Simulation summary

Q: What does HISS+SOC give for the (11-20) rhombohedral CaZnSbH surface (R-3m, #166) (6.5 Å thick film)?
A: The calculated smallest direct gap is 1.619 eV.

Task: estimate the HSE06+D3 result for CaPS3 (R-3).
Answer: calculated smallest direct gap 3.961 eV